[DFT (r2SCAN)] intermetallic CuAu3Zn6 (P2_1/m, No. 11): number of electrons in occupied 3d states per Cu atom = 9.8, Cu 3d-band center vs. EF (occupied states) = -3.20 eV, number of electrons in occupied 5d states per Au atom = 9.8, Au 5d-band center vs. EF (occupied states) = -5.26 eV, number of electrons in occupied 3d states per Zn atom = 10, Zn 3d-band center vs. EF (occupied states) = -7.89 eV
[DFT (r2SCAN)] intermetallic HfMoFe4 (F-43m, No. 216): number of electrons in occupied 5d states per Hf atom = 3.2, Hf 5d-band center vs. EF (occupied states) = -2.24 eV, number of electrons in occupied 4d states per Mo atom = 5.4, Mo 4d-band center vs. EF (occupied states) = -1.87 eV, number of electrons in occupied 3d states per Fe atom = 6.7, Fe 3d-band center vs. EF (occupied states) = -2.50 eV
[DFT (r2SCAN)] calcium nickel germanide (CaNiGe2) (Cmcm, No. 63): number of electrons in occupied 3d states per Ni atom = 8.9, Ni 3d-band center vs. EF (occupied states) = -2.19 eV, number of electrons in occupied 4s states per Ge atom = 1.5, Ge 4s-band center vs. EF (occupied states) = -8.86 eV, number of electrons in occupied 4p states per Ge atom = 3.2, Ge 4p-band center vs. EF (occupied states) = -3.16 eV
[r2SCAN+rVV10] Sr3Bi2O (Cmcm): number of electrons in occupied 6s states per Bi atom = 1.9, Bi 6s-band center vs. EF (occupied states) = -10.25 eV, number of electrons in occupied 6p states per Bi atom = 4.3, Bi 6p-band center vs. EF (occupied states) = -1.63 eV, number of electrons in occupied 2p states per O atom = 5.4, O 2p-band center vs. EF (occupied states) = -3.16 eV
[DFT (r2SCAN)] intermetallic AgIn6Sn (P-1, No. 2): number of electrons in occupied 4d states per Ag atom = 9.7, Ag 4d-band center vs. EF (occupied states) = -5.45 eV, number of electrons in occupied 5s states per In atom = 1.3, In 5s-band center vs. EF (occupied states) = -5.02 eV, number of electrons in occupied 5p states per In atom = 1.8, In 5p-band center vs. EF (occupied states) = -3.17 eV
[DFT (r2SCAN)] intermetallic La3Pd3Ga8 (Immm, No. 71): number of electrons in occupied 5d states per La atom = 2.1, La 5d-band center vs. EF (occupied states) = -2.69 eV, number of electrons in occupied 4f states per La atom = 0.2, La 4f-band center vs. EF (occupied states) = -1.90 eV, number of electrons in occupied 4d states per Pd atom = 9.2, Pd 4d-band center vs. EF (occupied states) = -3.36 eV
[r2SCAN+rVV10] ordered CuIn0.5Ga0.5Te2 (I-42m, No. 121): number of electrons in occupied 3d states per Cu atom = 9.8, Cu 3d-band center vs. VBM (occupied states) = -2.36 eV, number of electrons in occupied 5s states per In atom = 1.2, In 5s-band center vs. VBM (occupied states) = -6.48 eV, number of electrons in occupied 5p states per In atom = 1.7, number of electrons in occupied 4s states per Ga atom = 1.2
[r2SCAN+U] SrAlPuO6 (P-31c): number of electrons in occupied 2p states per O atom = 4.7, O 2p-band center vs. VBM (occupied states) = -2.23 eV
[r2SCAN+rVV10] barium tungsten nitride (Ba3WN3) (P6_3/m, No. 176): number of electrons in occupied 5p states per Ba atom = 6.0, Ba 5p-band center vs. EF (occupied states) = -13.90 eV, number of electrons in occupied 5d states per W atom = 4.0, W 5d-band center vs. EF (occupied states) = -3.84 eV, number of electrons in occupied 2p states per N atom = 4.3, N 2p-band center vs. EF (occupied states) = -3.59 eV
[DFT (r2SCAN)] titanium tungsten silicide (TiWSi) (Pnma, No. 62): number of electrons in occupied 3d states per Ti atom = 2.9, Ti 3d-band center vs. EF (occupied states) = -2.13 eV, number of electrons in occupied 5d states per W atom = 5.2, W 5d-band center vs. EF (occupied states) = -3.04 eV, number of electrons in occupied 3p states per Si atom = 3.0, Si 3p-band center vs. EF (occupied states) = -3.99 eV
[r2SCAN+U] Cu2NpIrO8 (Cmmm): number of electrons in occupied 3d states per Cu atom = 9.1, Cu 3d-band center vs. VBM (occupied states) = -3.85 eV, number of electrons in occupied 6d states per Np atom = 1.6, Np 6d-band center vs. VBM (occupied states) = -4.70 eV, number of electrons in occupied 5f states per Np atom = 3.7, Np 5f-band center vs. VBM (occupied states) = -1.99 eV
[DFT (r2SCAN)] MgCdS2 (R-3m): number of electrons in occupied 4d states per Cd atom = 10, Cd 4d-band center vs. VBM (occupied states) = -7.69 eV, number of electrons in occupied 3p states per S atom = 5.4, S 3p-band center vs. VBM (occupied states) = -2.05 eV
[r2SCAN+rVV10] C11H21O2P (P-1, No. 2): number of electrons in occupied 2p states per C atom = 3.0, C 2p-band center vs. VBM (occupied states) = -4.34 eV, number of electrons in occupied 1s states per H atom = 0.7, H 1s-band center vs. VBM (occupied states) = -4.61 eV, number of electrons in occupied 3p states per P atom = 2.1, P 3p-band center vs. VBM (occupied states) = -5.32 eV
[DFT (r2SCAN)] MoFe2Ni (I-4m2): number of electrons in occupied 4d states per Mo atom = 5.4, Mo 4d-band center vs. EF (occupied states) = -3.26 eV, number of electrons in occupied 3d states per Fe atom = 6.7, Fe 3d-band center vs. EF (occupied states) = -2.77 eV, number of electrons in occupied 3d states per Ni atom = 8.8, Ni 3d-band center vs. EF (occupied states) = -2.43 eV
[DFT (r2SCAN)] intermetallic Y3Rh2Ga4 (C2/m, No. 12): number of electrons in occupied 4p states per Ga atom = 2.2, Ga 4p-band center vs. EF (occupied states) = -2.57 eV
[DFT (r2SCAN)] scandium palladium arsenide (ScPd7As2) (I4/mmm, No. 139): number of electrons in occupied 4p states per As atom = 3.5, As 4p-band center vs. EF (occupied states) = -5.01 eV
[DFT (r2SCAN)] Sr2Ni3GaGe4 (P-4m2): number of electrons in occupied 3d states per Ni atom = 8.9, Ni 3d-band center vs. EF (occupied states) = -1.83 eV, number of electrons in occupied 4s states per Ga atom = 1.1, Ga 4s-band center vs. EF (occupied states) = -7.34 eV, number of electrons in occupied 4p states per Ga atom = 2.3, Ga 4p-band center vs. EF (occupied states) = -4.26 eV
[DFT (r2SCAN)] yttrium rhodium arsenide (YRh3As2) (C2/m, No. 12): number of electrons in occupied 4d states per Y atom = 2.1, Y 4d-band center vs. EF (occupied states) = -3.03 eV, number of electrons in occupied 4d states per Rh atom = 8.2, Rh 4d-band center vs. EF (occupied states) = -2.86 eV, number of electrons in occupied 4s states per As atom = 1.5, As 4s-band center vs. EF (occupied states) = -12.46 eV
[DFT (r2SCAN)] FeIr6Ga5 (Immm): number of electrons in occupied 3d states per Fe atom = 6.4, Fe 3d-band center vs. EF (occupied states) = -4.32 eV, number of electrons in occupied 5d states per Ir atom = 8.1, Ir 5d-band center vs. EF (occupied states) = -3.83 eV, number of electrons in occupied 4s states per Ga atom = 1.0, Ga 4s-band center vs. EF (occupied states) = -8.95 eV
[r2SCAN+U] Fe2Si2O7 (P2_1/c, No. 14): number of electrons in occupied 3d states per Fe atom = 5.7, Fe 3d-band center vs. VBM (occupied states) = -5.17 eV, number of electrons in occupied 3p states per Si atom = 0.9, Si 3p-band center vs. VBM (occupied states) = -4.12 eV, number of electrons in occupied 2p states per O atom = 5.2, O 2p-band center vs. VBM (occupied states) = -2.60 eV
[r2SCAN+rVV10] barium bismuth bromide (Ba8Bi5Br) (I-4, No. 82): number of electrons in occupied 5p states per Ba atom = 6.0, Ba 5p-band center vs. VBM (occupied states) = -13.74 eV, number of electrons in occupied 6s states per Bi atom = 1.8, Bi 6s-band center vs. VBM (occupied states) = -9.47 eV, number of electrons in occupied 6p states per Bi atom = 5.0, Bi 6p-band center vs. VBM (occupied states) = -0.99 eV
[r2SCAN+rVV10] vacancy-ordered double perovskite TiRb2I6: number of electrons in occupied 4p states per Rb atom = 6.0, Rb 4p-band center vs. VBM (occupied states) = -10.46 eV, number of electrons in occupied 3d states per Ti atom = 2.6, Ti 3d-band center vs. VBM (occupied states) = -2.44 eV, number of electrons in occupied 5p states per I atom = 5.4, I 5p-band center vs. VBM (occupied states) = -1.73 eV
[DFT (r2SCAN)] CsK4ReO6 (C2/m): number of electrons in occupied 5p states per Cs atom = 5.9, Cs 5p-band center vs. VBM (occupied states) = -7.73 eV, number of electrons in occupied 3p states per K atom = 6.0, K 3p-band center vs. VBM (occupied states) = -12.47 eV, number of electrons in occupied 5d states per Re atom = 3.8, Re 5d-band center vs. VBM (occupied states) = -4.21 eV
[r2SCAN+rVV10] Nb3AtBr7 (P3m1, No. 156): number of electrons in occupied 4d states per Nb atom = 4.0, Nb 4d-band center vs. VBM (occupied states) = -2.92 eV, number of electrons in occupied 6p states per At atom = 4.7, At 6p-band center vs. VBM (occupied states) = -4.03 eV, number of electrons in occupied 4p states per Br atom = 5.3, Br 4p-band center vs. VBM (occupied states) = -4.12 eV